r2SCAN run on L10 CoNi [P4/mmm] finished: average on-site IFC (Co) = 163 N/m, average on-site IFC (Ni) = 165 N/m